DFT results

| crystal | symmetry | case | theory | result |
|---|---|---|---|---|
| rhombohedral Co3Al3Si | R-3m, No. 166 | - | DFT-r2SCAN | DOS near EF (about ±0.4 eV) 0.377 states/eV per atom; spin polarisation near the Fermi level 19.44 %; maximum spin magnetic moment on a single atom 0.494 Bohr magnetons |
| tetragonal WFeIr6 | P4/mmm, No. 123 | - | HSEsol | DOS near EF (about ±0.4 eV) 0.421 states/eV per atom; maximum spin magnetic moment on a single atom 3.716 Bohr magnetons |
| orthorhombic HfZrBi | Pnma, No. 62 | Pb dopant on a Bi site, 1 in 8 | DFT-r2SCAN | DOS near EF (about ±0.4 eV) 0.751 states/eV per atom |
| monoclinic Ti3TaAl4 | C2/m, No. 12 | Ga dopant on an Al site (site 1 of 2), 1 in 16 | rev-vdW-DF2 | DOS near EF (about ±0.4 eV) 0.760 states/eV per atom |